First-principles data

Within RPBE at r²SCAN's lattice, S at the O position complexed with C at the O position (S<sub>O</sub>–C<sub>O</sub>) in low quartz (SiO<sub>2</sub>) (C1-symmetric defect with net charge +1) is found to have a d(C–S) at the defect of 1.763 Å.